Compound, Symmetry, System, Method, Remark, Result
Cd2OSe, I-42d, Na at an interstitial site, a hydrogen-like model (on r2SCAN's band mass), a hydrogen-like estimate, donor transition level below the conduction band minimum 0.01 eV; depth ΔE of the deepest defect level from the closer of E_c and E_v 0.01 eV
La10Te19, P4_2/n, -, HSE06, -, theoretical E_g 0.33 eV
Fe2Ni5Ga, Fmmm, (012) surface, r2SCAN, -, vacuum work function 4.90 eV
MgHgTe2, I-42d, -, r2SCAN+rVV10, -, theoretical density 5.83 g cm⁻³; ΔE vs. competing phases 15 meV atom⁻¹; E_coh 2.46 eV per atom
As4CdMgSi2, I-4, -, r2SCAN+rVV10, -, elongation ratio of the Wulff shape 1; flatness of the crystal's equilibrium form 1.014; percentage of total facet area from the dominant form in the equilibrium morphology 51 %; average surface energy γ_avg of the Wulff particle 0.85 J m-2; energy of formation for a particle 5 nanometres in size -0.141 eV per atom; sphericity of the equilibrium crystal shape 0.93
CaCuPt(001) surface, Imma, -, r2SCAN+rVV10, -, vacuum work function 3.26 eV
RuV3Zr2, P6_3/mmc, -, r2SCAN, the magnetic order is undecided, largest atomic magnetic moment 0.39 μ_B; μ_0M 0.00 T; absolute value of the spin polarization at E_F 0.00 %; FM stabilisation energy against the most favourable competing order -1 meV per magnetic atom
AlGa14O24W, P1, -, r2SCAN, the magnetic order is undecided, largest atomic magnetic moment 1.36 μ_B; μ_0M 0.00 T; FM stabilisation energy against the most favourable competing order -1 meV per magnetic atom